Simulation summary

Task: estimate the rev-vdW-DF2 result for a (001) surface slab of VHf₄C₅ (t_film ≈ 11 Å, surface ∥ parent {100}_cubic) (remark: doubtful).
Answer: density of states within about 0.2 eV of the Fermi energy 0.281 states/eV per atom